First-principles data

Si2N2O, recoiling O atom, sinoite structure, axes c < b < a, bonded to 2 Si, 200-atom cell at 0 K, kicked along [-0.39 1 -0.21], 48° from pointing at a bonded neighbour, on a line that passes 0.6 Å from the N atom 2.6 Å ahead, one trajectory after a recoil of 22.6 eV
functional: PBEsol on r²SCAN geometries
remark: not checked against measurements
trajectory's peak potential energy above that of the defect-free crystal: 16.83 eV

InGaAs2, recoiling As atom, CuAu-ordered zinc blende structure, bonded to 2 Ga and 2 In, 144-atom cell at 0 K, kicked along [0.53 -1 -0.79], 57° from pointing at a bonded neighbour, on a line that passes 1.5 Å from the In atom 4.7 Å ahead, one trajectory after a recoil of 11.9 eV
functional: r²SCAN molecular dynamics
E_pot(t = 675.87 fs) − E_pot(perfect crystal): 8.00 eV

WS₂, primary S recoil, 2H polytype, bonded to 3 W, 150-atom cell at 0 K, at r2SCAN+rVV10's lattice, kicked along [-0.11 -0.89 1 -0.55], 104° from pointing at a bonded neighbour, on a line that passes 1.1 Å from the S atom 4.7 Å ahead, one trajectory after a recoil of 15.7 eV
functional: RPBE on r²SCAN geometries
remark: not checked against measurements
trajectory's peak potential energy above that of the defect-free crystal: 11.82 eV

Sb₂Te₃, primary Sb recoil, tetradymite structure, bonded to 6 Te, 140-atom cell at 0 K, at r2SCAN+rVV10's lattice, kicked about 3° off [11-20], 43° from pointing at a bonded neighbour, on a line that passes 0.2 Å from the Sb atom 4.3 Å ahead, one trajectory after a recoil of 7.57 eV
functional: r²SCAN molecular dynamics
E_pot(t = 79.7 fs) − E_pot(perfect crystal): 3.30 eV
E_pot(t = 115.28 fs) − E_pot(perfect crystal): 4.85 eV
E_pot(t = 175.28 fs) − E_pot(perfect crystal): 4.76 eV
E_pot(t = 257.78 fs) − E_pot(perfect crystal): 5.75 eV
E_pot(t = 385.28 fs) − E_pot(perfect crystal): 4.53 eV
E_pot(t = 572.78 fs) − E_pot(perfect crystal): 4.33 eV

GaSb (F4̄3m), primary Ga recoil, bonded to 4 Sb, 144-atom cell at 0 K, kicked along [1 1 0.17], 28° from pointing at a bonded neighbour, on a line that passes 0.5 Å from the Ga atom 4.3 Å ahead, one trajectory after a recoil of 11.9 eV
functional: RPBE on r²SCAN geometries
remark: not checked against measurements
trajectory's peak potential energy above that of the defect-free crystal: 8.57 eV

InGaZnO₄, primary O recoil, layered, Ga/Zn-ordered structure, axes b < a < c, bonded to 1 Ga and 3 In, 182-atom cell at 0 K, kicked about 3° off [010], 43° from pointing at a bonded neighbour, on a line that passes 0.2 Å from the O atom 3.3 Å ahead, one trajectory after a recoil of 15.7 eV
functional: HSE06 on r²SCAN geometries
remark: not checked against measurements; may be off, as a trajectory didn't conserve energy well; may depend on the k-points and the cell's size
trajectory's peak potential energy above that of the defect-free crystal: 12.54 eV

InP (F4̄3m), primary In recoil, bonded to 4 P, 144-atom cell at 0 K, kicked about 3° off [111], 3° from pointing at a bonded neighbour, on a line that passes 0.1 Å from the P atom 2.5 Å ahead, one trajectory after a recoil of 11.9 eV
functional: HSE06 on r²SCAN geometries
remark: not checked against measurements
trajectory's peak potential energy above that of the defect-free crystal: 10.60 eV